{"formula": "tetragonal lanthanum rhodium phosphide LaRh2P2", "sg": "P4/nmm, No. 129", "case": "(1 0 0) facet, 6.2 Å film", "xc": "DFT-r2SCAN", "WF [eV]": 3.7}
{"formula": "orthorhombic WP", "case": "(1 1 0) facet, 8.4 Å film", "xc": "DFT-HSE06", "WF [eV]": 4.7}